DFT results

crystal; space group; system; functional; remark; result
zinc indium gallium oxide (ZnInGaO₄); R3m, no. 160; Pt_Zn center, ordered structure, charge state +2, 2 unpaired electrons, free-carrier scattering neglected, defect concentration 1 × 10²⁰ cm⁻³; HSE06 (partly with r2SCAN force constants) + T-matrix and Boltzmann transport; "the same calculation in r2SCAN missed its lab check on dopants that give free carriers; the defect's scattering is probably a little low; leaves out scattering by the defect's spin or reorientation; the real, disordered material conducts heat much less well"; "mean phonon-defect scattering rate (0.5 THz) 0.11 ns⁻¹; mean phonon-defect scattering rate (1 THz) 4.4 ns⁻¹"
zinc-blende GaSb; F-43m; interstitial Al, charge +1, no free-carrier scattering, 1e20 defects/cm³; PBEsol (partly with r2SCAN force constants) + T-matrix and Boltzmann transport; "the same calculation in r2SCAN missed its lab check on dopants that give free carriers; the defect's scattering is probably a little low; from a small supercell, whose images affect the defect strongly; the host's gap nearly or wholly closes in this functional"; "mean phonon-defect scattering rate (0.5 THz) 0.077 ns⁻¹; mean phonon-defect scattering rate (1 THz) 3.3 ns⁻¹; mean phonon-defect scattering rate (1.5 THz) 40 ns⁻¹; mean phonon-defect scattering rate (2 THz) 57 ns⁻¹; mean phonon-defect scattering rate (3 THz) 120 ns⁻¹"
cubic In₂O₃; -; Li_In center, C2-symmetric In site, q = +1, 1 unpaired electron(s), no free-carrier scattering, 1×10²⁰ cm⁻³; HSE06 (partly with r2SCAN force constants) + T-matrix and Boltzmann transport; "the same calculation in r2SCAN missed its lab check on dopants that give free carriers; the defect's scattering is probably a little low; leaves out scattering by the defect's spin or reorientation; rough, as an atom is too loosely held to be harmonic"; "mean phonon-defect scattering rate (0.5 THz) 0.12 ns⁻¹; mean phonon-defect scattering rate (1 THz) 2.0 ns⁻¹; mean phonon-defect scattering rate (1.5 THz) 11 ns⁻¹; mean phonon-defect scattering rate (2 THz) 36 ns⁻¹; mean phonon-defect scattering rate (3 THz) 110 ns⁻¹; mean phonon-defect scattering rate (4 THz) 130 ns⁻¹"
β-Ga₂O₃; C2/m, no. 12; Gd_Ga center, 1 × 10²⁰ charge-neutral defects per cm³ on octahedral gallium sites; PBEsol (partly with r2SCAN force constants) + T-matrix and Boltzmann transport; "the same calculation in r2SCAN missed its lab check; the longest shear waves are probably too slow"; mean phonon-defect scattering rate (1 THz) 1.3 ns⁻¹
zinc blende Ge₀.₅Si₀.₅; F4̄3m, no. 216; Auᵢ center, ordered model, q = +1, n_def = 1×10²⁰ cm⁻³, without phonon-carrier scattering; PBEsol (partly with r2SCAN force constants) + T-matrix and Boltzmann transport; "the same calculation in r2SCAN missed its lab check on dopants that give free carriers; the real, disordered material conducts heat much less well; rough, as an atom is too loosely held to be harmonic"; "mean phonon-defect scattering rate (0.5 THz) 0.24 ns⁻¹; mean phonon-defect scattering rate (1 THz) 2.8 ns⁻¹; mean phonon-defect scattering rate (1.5 THz) 98 ns⁻¹; mean phonon-defect scattering rate (2 THz) 130 ns⁻¹; mean phonon-defect scattering rate (3 THz) 88 ns⁻¹; mean phonon-defect scattering rate (4 THz) 98 ns⁻¹"
beta-Si₃N₄; -; Feᵢ center, 1×10^20 uncharged defects per cm³, each with 2 unpaired electrons; PBEsol (partly with r2SCAN force constants) + T-matrix and Boltzmann transport; "the same calculation in r2SCAN missed its lab check; leaves out scattering by the defect's spin or reorientation; this method makes the pure crystal's conductivity far too high; rough, as an atom is too loosely held to be harmonic"; "mean phonon-defect scattering rate (2 THz) 120 ns⁻¹; mean phonon-defect scattering rate (3 THz) 4.5 ns⁻¹; mean phonon-defect scattering rate (4 THz) 6.8 ns⁻¹; mean phonon-defect scattering rate (6 THz) 40 ns⁻¹; mean phonon-defect scattering rate (8 THz) 120 ns⁻¹; mean phonon-defect scattering rate (12 THz) 120 ns⁻¹"
alpha-Al2O3; R-3c; H on O's site, charge -2, 1 unpaired electron, H relaxed off the site, like an interstitial beside a vacancy, no free-carrier scattering, 1e20 defects/cm³; HSE06 (partly with r2SCAN force constants) + T-matrix and Boltzmann transport; "the same calculation in r2SCAN missed its lab check on dopants that give free carriers; the defect's scattering is probably a little low; leaves out scattering by the defect's spin or reorientation"; "mean phonon-defect scattering rate (2 THz) 5.0 ns⁻¹; mean phonon-defect scattering rate (3 THz) 38 ns⁻¹; mean phonon-defect scattering rate (4 THz) 250 ns⁻¹; mean phonon-defect scattering rate (6 THz) 210 ns⁻¹; mean phonon-defect scattering rate (8 THz) 190 ns⁻¹; mean phonon-defect scattering rate (12 THz) 220 ns⁻¹"
wurtzite ZnO; P63mc; Mn on Zn's site, neutral, 5 unpaired electrons, 1e20 defects/cm³; PBEsol (partly with r2SCAN force constants) + T-matrix and Boltzmann transport; "the same calculation in r2SCAN missed its lab check; leaves out scattering by the defect's spin or reorientation; the longest shear waves are probably too slow"; "mean phonon-defect scattering rate (0.5 THz) 0.010 ns⁻¹; mean phonon-defect scattering rate (1 THz) 0.15 ns⁻¹"
m-HfO₂; -; Er_Hf center, defects of charge -1 at 1 × 10²⁰ cm⁻³, no scattering by free electrons or holes; PBEsol (partly with r2SCAN force constants) + T-matrix and Boltzmann transport; "the same calculation in r2SCAN missed its lab check on dopants that give free carriers; the defect's scattering is probably a little low; the host's anharmonic force constants fit less well than usual"; "mean phonon-defect scattering rate (1.5 THz) 0.49 ns⁻¹; mean phonon-defect scattering rate (2 THz) 1.5 ns⁻¹; mean phonon-defect scattering rate (3 THz) 6.3 ns⁻¹; mean phonon-defect scattering rate (4 THz) 15 ns⁻¹; mean phonon-defect scattering rate (6 THz) 22 ns⁻¹; mean phonon-defect scattering rate (8 THz) 40 ns⁻¹"